Calculated properties

## alpha-Al2O3 [R-3c], C on O's site next to a vacancy of O, net spin 0 μB at charge 0 and 1 μB at charge -1
DD-r2SCAN results
remark: a lower electronic state was found; such values missed their lab check
free-to-bound emission linewidth at 0 K (electron capture in charge state 0): 0.73 eV
PL band width W(0 K) for hole capture by the -1 state: 0.70 eV

## a-SiO$_2$ surface, F surface density 4.1 nm⁻², etch step (*O)SiF3 + Cl(g) → *O• + SiClF3(g) (Cl• breaking the last Si-O back bond, from the Si side; once the site has reacted with 1 HF), bonded neighbors of one Si in the initial state: F (1.56 Å), F (1.56 Å), F (1.57 Å), O (1.60 Å), lateral cell area 1.45 nm²
RPBE//r2SCAN+rVV10 results
remark: r2SCAN+rVV10 missed its lab check on barriers; one patch of a glass that a learned potential made; one site of one small amorphous model; semilocal DFT tends to lower or remove radicals' barriers; the surface is metastable, as it has a lower form; without the halogen atom's spin-orbit coupling
E$_{TS}$ − E$_{separated}$ reactants: 0.99 eV

## the reactant complex of the gas-phase protolysis ScCl3 + PH3 → Sc(PH2)Cl2 + HCl, singlet
ωB97M-V//ωB97X-D3(BJ) results
remark: not checked against measurements
ΔH_298 with respect to the isolated reactants: -85.3 kJ mol⁻¹

## AlSb (aluminium antimonide) [F$\bar{4}$3m, no. 216], Ge_Al at the Al core of the 30° Shockley partial dislocation, Burgers vector 1/6⟨112⟩, line along ⟨110⟩, glide plane (111), core structure: glide set, with its core atoms paired along the line, one defect per 17.5 Å of line
r2SCAN results
shortest interatomic distance to Ge at the core in charge state +1: 2.62 Å
Löwdin charge on Ge at the dislocation core in charge state +1: -0.11 e
distance of the lowest-energy site from the dislocation core centre, charge state +1: 0.6 Å
Voronoi excess volume, before segregation, of its most favourable core site at charge +1: -3.7 %

## atomic Si adsorbed on Ir(211) precovered with 3.7 Si per nm², 1.09 nm² cell
r2SCAN+rVV10//rev-vdW-DF2 results
remark: the same calculation in rev-vdW-DF2 missed its lab check on clean surfaces
ΔE$_{form}$ (ref. SiH$_4$(g) and H$_2$(g)): -1.59 eV
adsorption energy penalty vs. the clean surface (positive = weaker binding): 1.07 eV

## Sn in place of one Ru atom 2.3 Å below the Ru(10-11) surface
RPBE on rescaled rev-vdW-DF2 geometries results
remark: the same calculation in rev-vdW-DF2 missed its lab check on pure metals
E$_{sub}$ (Sn replacing Ru, solid α-Sn and solid Ru references): 1.04 eV
segregation energy relative to the equivalent site 4.4 Å below the surface (negative if this site is favored): 0.24 eV

## zincblende Ge$_{0.5}$Si$_{0.5}$, Co$_{Ge}$, modeled as ordered, uncharged defects at 1E20/cm³, 1 unpaired e⁻ each
PBEsol (partly with r2SCAN force constants) + T-matrix and Boltzmann transport results
remark: the same calculation in r2SCAN missed its lab check; leaves out scattering by the defect's spin or reorientation; rough, as its electronic state depends on the k-points; the real, disordered material conducts heat much less well
reduction in lattice thermal conductivity at 300 K: 71 %
thermal resistivity increment ΔW (300 K): 23 m K/kW

## OH-covered monoclinic HfO$_2$($\bar{1}$11) (2.3 terminal OH nm⁻², 2.3 bridging OH nm⁻²), band of the bend of OH bonded to two Hf (the higher in wavenumber of 2 such; one mode per cell) at the reacting site before the step O-MoF5* + H2O → O-MoF4(OH)* + HF (earlier: MoF6 binds at O-H and loses F as HF), computational cell 1.3 nm² in area
r2SCAN+rVV10 results
remark: not checked against measurements; other bonds also changed, which the equation doesn't show
infrared band strength per cell for out-of-plane polarisation: 10 km/mol

## rutile GeO2 [P42/mnm], Au on Ge's site, charge -1, spin 1, about D2h symmetry, nucleus: O with 3 Ge at 1.85 to 1.90 Å, 4.39 Å from the atom with the most spin, mean of 2 alike
r2SCAN on HSE06 geometries results
remark: in a test radical the isotropic part was over 25% off the all-electron value
isotropic hyperfine parameter a for ¹⁷O: -12.8 MHz
¹⁷O anisotropic HFCC A$_{aniso}$ (A∥ = A$_{iso}$ + 2A_aniso): -1.14 MHz

## transition state of the gas-phase protolysis SiF2(CH3)(N(CH3)2) + HF → SiF3N(CH3)2 + CH4, singlet reaction channel
ωB97X-D3(BJ) results
r(H–C) for the bond being formed: 1.34 Å
MBO(H···C) for the bond being formed: 0.44

## indium gallium oxide (amorphous, 1 In per 1 Ga), O atom (bonded to 3 In; 3.09 Å from the defect) at an O vacancy (charge 0; the missing O was bonded to 3 In and 1 Ga; nearest metals Ga at 1.6 Å, In at 2.1 Å, In at 2.3 Å, In at 2.6 Å and In at 3.2 Å)
HSE06 on r2SCAN geometries results
remark: such values missed their lab check; a learned potential made the glass
¹⁷O quadrupole coupling constant (C_Q): 6.38 MHz

## gas-phase abstraction pathway from RuOF$_4$ + GeH$_3$ to RuOF$_3$ + GeH$_3$F
PBE0-D3(BJ) on a saddle from the learned potential OrbMol-v2 results
remark: not checked against measurements; DFT didn't confirm this saddle
relative electronic energy of the doublet TS (separated reactants = 0): -234.3 kJ mol⁻¹

## HfZrO4 [Pc], N on O's site next to Y on Zr's site, polar orthorhombic phase, Hf and Zr in alternate (001) planes, charge +1, spin 1/2, on the O site with 2 Hf and 1 Zr at a mean 2.11 Å, about C1 symmetry, nucleus: O with 2 Zr at 2.04 to 2.12 Å and 1 Hf at 2.20 Å, 2.61 Å from the atom with the most spin
DD-PBE0 on HSE06 geometries results
isotropic hyperfine parameter a for ¹⁷O: -6.08 MHz
¹⁷O anisotropic HFCC A$_{aniso}$ (A∥ = A$_{iso}$ + 2A_aniso): -4.87 MHz
¹⁷O quadrupole coupling constant: 1.41 MHz
Voronoi atomic spin population ρ: 0.028 electrons

## GaAlSb2 [P-4m2], interstitial C, an ordered alloy
G0W0 from r2SCAN + r2SCAN+rVV10 relaxation energies results
remark: a charge may not be stable; a lower state may be missing; spin-orbit coupling matters here, and is left out; not converged with the cell's size; not checked against measurements
(2−/1−) CTL above the VBM: 1.01 eV

## MgO [Fm-3m], S migration by the interstitial mechanism, path: the lowest for long-range travel within one plane, charge +2
r2SCAN results
remark: a rival form or path lies close; not checked against measurements
lowest principal value of the elastic dipole difference, saddle point minus orientation-averaged ground state (positive = expansive): -15.2 eV
second-largest eigenvalue of the migration dipole tensor P$_{sad}$ − ⟨P$_{gs}$⟩, ground state averaged over its orientations, positive sign for dilation: -0.7 eV
maximum eigenvalue of the elastic dipole difference P$_{saddle}$ − ⟨P$_{gs}$⟩, with ⟨ ⟩ the average over orientations (positive = expansive): 9.0 eV

## the reaction RhCl3* → RhCl2* + Cl* on Al/Rh-terminated RhAl(110) precovered with 15.8 Rh per nm², 1.01 nm² cell
optB88-vdW//rev-vdW-DF2 results
remark: the same calculation in rev-vdW-DF2 missed its lab check on clean surfaces' barriers; the surface itself rearranges; it may split as it lands
E$_a$ from the adsorbed reactant: 0.19 eV

## clean Si(001)-(2×1) surface, band of the antisymmetric Ge-H stretch of GeH3 bonded to Ge (2 modes per cell) at the reacting site after the step GeH4(g) → GeH3* + H* (at neighbouring atoms of two dimers in one row (bare Ge and bare Ge)), computational cell 2.4 nm² in area
r2SCAN+rVV10 results
remark: not checked against measurements; the product may have lower forms
infrared band strength per cell for out-of-plane polarisation: 13 km/mol

## wurtzite AlN [P63mc], B on Al's site next to a vacancy of Al, charge -3, C1 symmetry, local vibrational mode: the only one, mainly a stretch of N-B
r2SCAN results
remark: the structure may be metastable in r2SCAN
harmonic frequency: 982 1/cm
ω$_{harm}$ (defect B: ¹¹B → ¹⁰B): 1002 1/cm
ν̃_harm (¹⁴N → ¹⁵N at an N 1.50 Å from the defect B): 969 1/cm

## gas-phase dissociative electron attachment e⁻ + Zr(NMe2)3(O2CH) → Zr(NMe2)3 + O2CH⁻
r2SCAN-D4//ωB97X-D3(BJ) results
remark: not checked against measurements
thermochemical threshold at 0 K: 2.13 eV

## hydroxylated β-Ga2O3(010), with 5.8 terminal OH and 5.8 bridging OH per nm², reacted HfCp(NMe2)3 (turned into C11H25HfN3 (with H2 from the slab, on O)), coverage 0.73 per nm²
r2SCAN on r2SCAN+rVV10 geometries results
remark: other products may be lower
adsorption-induced vacuum level shift ΔE$_{vac}$ (relative to the surface without adsorbate): -0.98 eV

## amorphous InGaZnO4 (cooled at 3 K/ps), O atom (of a hydroxyl; neighbours Zn at 2.10 Å (which has 4 O), In at 2.17 Å (5 O), In at 2.65 Å (6 O); H at 0.974 Å; 0.97 Å from the defect) at interstitial H (charge +1; as a hydroxyl; nearest metals Ga at 2.4 Å, Zn at 2.5 Å, In at 2.6 Å, In at 3.1 Å and Zn at 3.1 Å), 1 eV broadening, energy scale calibrated to ZnO's measured peak
r2SCAN with half a core hole results
remark: such values missed their lab check; a learned potential made the glass
E$_{onset}$ (O K-edge, σ = 0.25 Mb): 533.78 eV
centre of gravity of the oxygen K-edge X-ray absorption spectrum over 528–548 eV: 539.92 eV
location of the 1st of 3 maxima in the O K-edge absorption cross-section: 536.1 eV
O K-edge photoabsorption peak location (no. 2 of 3): 539.5 eV
hν at O K-edge XAS peak 3 of 3: 546.6 eV

## single Cl atom inserted into amorphous Ta$_{50}$N$_{32}$O$_{18}$, in one cell, at the most stable site, with nearby atoms Ta 2.45, Ta 2.47, Ta 2.60, O 2.68, O 2.70, O 2.79, O 2.80 Å away, without zero-point energy
RPBE on rescaled r2SCAN geometries results
remark: not checked against measurements; a cell of the glass isn't fully settled; a most stable site has a host atom moved to another place, and a lower one may have been missed; a learned potential made the glass
energy of solution per solute atom at the most favorable site with respect to gas-phase Cl$_2$: -1.03 eV

## gallium zinc oxide (amorphous, 2 Ga per 1 Zn), Ga atom (bonded to 4 O; 3.93 Å from the defect) at an O vacancy with one H 4.1 Å away (charge -1; as H on metal; the missing O was bonded to 2 Ga and 1 Zn; the metals nearest to the vacant site are Zn at 1.3 Å, Ga at 1.4 Å, Ga at 2.5 Å, Ga at 3.3 Å and Ga at 3.7 Å)
HSE06 on r2SCAN geometries results
remark: such values missed their lab check; a learned potential made the glass; metals trap two of the electrons; includes a lasting rearrangement of the glass
nuclear quadrupole coupling constant C_Q of ⁷¹Ga: -11.2 MHz

## (110) ZnF$_2$ surface, ligand transfer F* + AlCl(CH3)2 → CH3* + AlFCl(CH3), which hands CH3 to a top Zn atom (originally bonded to 5 F; already with 1 CH3 in place of as many F), periodic surface cell, 1.65 nm² in area
r2SCAN+rVV10 results
zero-point correction to the activation barrier from the adsorbed state: 0.00 eV
change in zero-point energy from the separated reactants to the transition state: 0.04 eV
zero-point correction to the adsorption energy before reaction: 0.03 eV

## indium zinc oxide (amorphous, 5 In per 1 Zn), O atom (neighbours In at 2.11 Å (which has 5 O), In at 2.12 Å (6 O), In at 2.13 Å (4 O); 2.41 Å from the defect) at an O vacancy (charge +2; the missing O was bonded to 4 In; nearest metals In at 2.4 Å, In at 2.4 Å, In at 2.6 Å, In at 2.7 Å and In at 3.6 Å)
HSE06 on r2SCAN geometries results
remark: such values missed their lab check; a learned potential made the glass; the sign means little, as η is near 1
¹⁷O quadrupole coupling constant (C_Q): -3.00 MHz
η (EFG): 0.92

## cubic yttrium sesquioxide, Si$_{Y}$–O$_{i}$, most stable geometry for each charge state
r2SCAN results
remark: the pair may not be bound; not checked against measurements
relaxation volume at charge -3, Fermi level at the top of the valence band: 10.0 Å3
relaxation volume in charge state -3 with the Fermi level at the conduction band minimum: -3.1 Å3
lowest (most negative or least positive) strain derivative of the formation energy among defect orientations, (001) biaxial tension, charge state -3, Fermi level at the valence band maximum: -159 meV/%
upper bound over defect orientations of the formation energy change per unit tensile biaxial strain in the (001) plane, charge -3, Fermi level at VBM: -53 meV/%
minimum ∂E$_{form}$/∂ε over orientations, uniaxial tension along [110] with lateral relaxation, charge state -3, Fermi level at E$_v$: -113 meV/%
maximum strain derivative of the defect formation energy over orientations, uniaxial tension along [110], charge state -3, Fermi level at the VBM: 31 meV/%

## metathesis reaction TaBr$_5$ + TiCl$_4$ → TaBr$_4$Cl + TiBrCl$_3$ in the gas phase
PW6B95-D3(BJ) on a saddle from the learned potential OrbMol-v2 results
remark: not checked against measurements; DFT didn't confirm this saddle
electronic energy of the transition structure in step 1 of the 2-step singlet mechanism referenced to the isolated reactants: -28.7 kJ mol⁻¹

## C_O with added H near the a-SiO$_2$/a-InGaZnO$_4$ interface, z = 2.2 Å into amorphous InGaZnO$_4$, with z = 0 at interface 2
r2SCAN results
remark: one site in one model; one charge is only metastable; the passivant doesn't stay bonded at the defect; includes a wider rearrangement of the stack; an unsure charge correction; the same calculation in HSE06 missed its lab check
E$_t$ − E$_v$ (+5/+4), a-InGaZnO$_4$: 3.08 eV

## ZrSiO4 [I41/amd], F on O's site next to N on O's site, charge 0
r2SCAN results
remark: such values missed their lab check
initial-state O 1s core-level binding energy shift relative to the pristine crystal for an atom 2.4 Å from the defect center: 0.08 eV
initial-state O 1s core-level binding energy shift relative to the pristine crystal for an atom 2.5 Å from the defect center: 0.08 eV
initial-state O 1s core-level binding-energy shift relative to the perfect crystal, averaged over 2 atoms 2.6 Å from the defect center: -0.03 eV
initial-state O 1s core-level binding energy shift relative to the pristine crystal for an atom 3.1 Å from the defect center: 0.04 eV
initial-state O 1s core-level binding energy shift relative to the pristine crystal for an atom 3.3 Å from the defect center: -0.02 eV
initial-state O 1s core-level binding-energy shift relative to the perfect crystal, averaged over 2 atoms 3.8 Å from the defect center: 0.09 eV

## a regular Si-Si bond with added N near the interface of SiO2 on Si(001) (model 2), 1.9 Å into the Si from interface 1
HISS results
remark: one site in one model; the defect moves or rebonds away from this site; not checked against measurements
energy of the passivation reaction with respect to free N$_2$ molecules, for a Fermi level at the center of the Si bandgap (negative values exothermic): -1.43 eV
passivation energy with NH$_3$, releasing 3/2 H$_2$ (negative if exothermic, Fermi level at Si midgap): -0.21 eV

## hexagonal ZnO (P63mc) with V substituting for 6.25% of the Zn atoms (2.6×10²¹ cm⁻³), neutral dopants in a periodic supercell, undoped r2SCAN lattice parameters, without SOC
LAK on r2SCAN geometries results
remark: not checked against measurements; the mass is rough, as the band is strongly mixed
band velocity at E$_F$ normalised to the undoped value after correction for band folding by the dopant array: 0.88

## a-InGaZnO (In:Ga:Zn = 4:1:1), O atom (bonded to 3 In and 1 Ga; 2.75 Å from the defect) at interstitial H (charge +1; as a hydroxyl; nearest metals In at 2.5 Å, In at 2.6 Å, In at 2.6 Å, In at 2.7 Å and Ga at 2.8 Å)
HSE06 on r2SCAN geometries results
remark: such values missed their lab check; a learned potential made the glass
¹⁷O quadrupole coupling constant (C_Q): -2.33 MHz